We ran r2SCAN on tetragonal Ac₄Br₄S₃Se (space group I-42m) and found that its average electron effective mass is 0.61 m0.
We ran r2SCAN on LuGaAl2O6 (space group R3m) and found that its average electron effective mass is 0.40 m0.
We ran BEEF-vdW on rhombohedral KLuTe₂ (space group R-3m) and found that its average electron effective mass is 0.45 m0.
We ran N12 on triclinic AsNb₄O₁₆Sb₃ (space group P1) (remark: doubtful) and found that its average electron effective mass is 1.79 m0.
We ran HSE06+D3(BJ) on NbOClBr2 (space group C2) and found that its average electron effective mass is 3.87 m0.
We ran mBJ on HfGeO4 (space group I41/amd) and found that its average electron effective mass is 0.55 m0.
When trigonal Br₆NaRb₂Rh (space group P-3m1) is calculated with r2SCAN+D3(BJ), the average electron effective mass is 1.01 m0.
When triclinic Cs₂SSb₂Te₃ (space group P1) is calculated with r2SCAN, the average electron effective mass is 0.89 m0.
When orthorhombic Ag₂Se₃Ti (space group Imm2) is calculated with TPSS (remark: doubtful), the average electron effective mass is 1.22 m0.
We ran r2SCAN on cubic LuN₄Sc₃ (space group P-43m) (remark: doubtful) and found that its average electron effective mass is 0.83 m0.
When monoclinic Br₂CdO₂Sr₂ (space group C2/m) is calculated with r2SCAN, the average electron effective mass is 0.39 m0.
When tetragonal As₄CaPb₂Zn (space group I-4) is calculated with AK13, the average electron effective mass is 0.11 m0.
When monoclinic Ag₃Br₅Na₂ (space group C2/m) is calculated with r2SCAN, the average electron effective mass is 0.27 m0.
When MgZn3O2S2 (space group Pmm2) is calculated with LDA, the average electron effective mass is 0.33 m0.
We ran LDA on K3Sc3Se2STe3 (space group Cm) (remark: doubtful) and found that its average electron effective mass is 0.57 m0.
When orthorhombic AgAuF₈Na₂ (space group Fmmm) is calculated with PBEsol (remark: doubtful), the average electron effective mass is 2.36 m0.